DFT results

Formula, Symmetry, Case, Method, Result
ZrTi₂Se₂Te₄, "P3m1, No. 156", -0.8% biaxial strain parallel to (0001), r2SCAN+rVV10, density of electronic states g(E) within roughly 0.2 eV on either side of the Fermi level 0.473 states/eV per atom; E_strained − E_unstrained 1.180 meV per atom; ⟨σ∥⟩ (tension positive) -0.885 GPa
Ta₂WS₄Se₂, "P3m1, No. 156", -, mBEEF, density of electronic states g(E) within roughly 0.2 eV on either side of the Fermi level 0.581 states/eV per atom